Calculated properties

According to r2SCAN, YAlGe2 (I4/mmm) has a DOS(E_F) of 0.24 per eV per atom.

According to r2SCAN, AuPb3 (I-42m) has a DOS(E_F) of 0.45 per eV per atom.